Simulation summary

Crystal & Symmetry & Method & Result \\
\hline
SnGe4O10 & P-1 & HSE06 & formation energy -1.67 eV/atom \\
Sr(OH)2 & Pnma & HSE06+D3 & volume 11.2 Å³/atom \\
Cs3CdTe3 & C2/m, monoclinic & PBEsol & density 4.92 g/cm³; energy above competing phases 45 meV/atom \\
Sc4SbTe3 & P63/mmc, hexagonal & r²SCAN & shear modulus 40 GPa; Young's modulus 100 GPa \\